First-principles data

[PBEsol] diffusion of Ni along the Σ9 (221)[11̄0] symmetric tilt grain boundary of fcc Ag (remark: the same calculation in r2SCAN missed its lab check; may depend on the cell's width): ΔE(Ni_Ag–V_Ag) vs. the lowest-energy Ni configuration there = 0.53 eV